Calculated properties

| crystal | space group | functional | energy of formation [eV/atom] |
|---|---|---|---|
| Ag₈Sn₃ | C2/m | SevenNet-0 (machine-learned potential) | 0.0 |